DFT (r2SCAN) predicts that YMoN₂ (space group Pnma) has an energy of the cheapest swap of two unlike atoms of 3.65 eV.